formula; symmetry; case; functional; remark; result
Ti2TaCo3; #123; Mg replacing Ti (MgTi), substituted fraction x = 1/8; PBEsol; doubtful: the cells may be in different spin or electronic states, so their differences needn't come from the stated change; "spin polarisation of the electronic states near the Fermi level 0.80 %; total spin moment m_s of the cell 0.434 μ_B; maximum spin magnetic moment on a single atom 0.305 μ_B"
iron monoaluminide (FeAl); #74; (001) facet, 16.3 Å thick film; r2SCAN+rVV10; -; "spin polarisation of the electronic states near the Fermi level -38.36 %; maximum spin magnetic moment on a single atom 2.764 μ_B"
HfSnSe2Te2; P-3m1; V substituting for Hf, 1 in 4; r2SCAN+D3(BJ); -; spin polarisation of the electronic states near the Fermi level 42.05 %
ZrVAg2Ga4; #99; -; r2SCAN; -; "spin polarisation of the electronic states near the Fermi level 9.99 %; maximum spin magnetic moment on a single atom 2.009 μ_B"